First-principles data

With HISS, we obtain for MnGaSn (I4mm) (+1.5% biaxial strain in the (001) plane) a magnetization M of 0.00 Bohr magnetons per atom.

Calculations on CrRh2Sn (I4/mmm) (+1% uniaxial strain along [110]) with HSE03 yield a magnetization M of 0.00 Bohr magnetons per atom.

With MGGAC, we obtain for tetragonal MnCo5Pt2 (I4/mmm) a magnetization M of 1.73 Bohr magnetons per atom.

With r2SCAN+SOC, we obtain for cubic tetracobalt nitride (Pm-3m) (-1.5% biaxial strain in the (111) plane) a magnetization M of 1.34 Bohr magnetons per atom.

With DFT (PBEsol), we obtain for trigonal CaInCrF6 (P312) (on the lattice of CaInVF6) a magnetization M of 0.33 Bohr magnetons per atom.

Calculations on orthorhombic CoPt3O6 (Cmmm) (at 8 GPa) with AM05+U+SOC (remark: not the ground state) yield a magnetization M of 0.30 Bohr magnetons per atom.

Calculations on La2Co2PbSi (P4mm) with N12 yield a magnetization M of 0.17 Bohr magnetons per atom.

Calculations on tetragonal MnAlSi (P4/nmm) with DFT (LDA) yield a magnetization M of 0.57 Bohr magnetons per atom.

Calculations on orthorhombic FeIr5 (Cmmm) (+2.4% uniaxial strain along [100]) with v2-sregTM yield a magnetization M of 0.00 Bohr magnetons per atom.

With DFT (PBEsol), we obtain for tetragonal FePtNi (I4mm) (+2.4% biaxial strain in the (110) plane, other dimensions held) a magnetization M of 1.27 Bohr magnetons per atom.

Calculations on orthorhombic MnW3B8 (Fmmm) with DFT (r2SCAN) (remark: not the ground state) yield a magnetization M of 0.35 Bohr magnetons per atom.

Calculations on ZnMnP (P4/nmm) with DFT (PBEsol) (remark: doubtful: it relaxed to a cell whose proportions differ from the given one's by over 8%) yield a magnetization M of 0.20 Bohr magnetons per atom.

Calculations on tetragonal Ti3Cu4 (I4/mmm) (+1% biaxial strain in the (001) plane) with DFT (r2SCAN) yield a magnetization M of 0.06 Bohr magnetons per atom.

With hybrid DFT (HSE06), we obtain for cubic CoMn (Pm-3m) a magnetization M of 2.88 Bohr magnetons per atom.

Calculations on rhombohedral MoNi3 (R-3m) with DFT (r2SCAN) yield a magnetization M of 0.43 Bohr magnetons per atom.

With DFT (PBEsol), we obtain for orthorhombic Sn2V2CGe3 (Pmm2) a magnetization M of 0.05 Bohr magnetons per atom.